First-principles data

Crystal  System  Method  Remark  Result
gaseous PtBr⁺  triplet, cation of: platinum monobromide  ωB97X-D3(BJ)  -  r(Pt-Br) 2.266 Å
gaseous PtBr4  -  PBE0-D3(BJ)  a ground state's spin is unsure  d_Pt-Br (central atom-ligand bond) 2.366 Å; IAO partial charge of the central Pt atom 0.77 e; Q$_{Bader}$ of the central Pt 0.63 e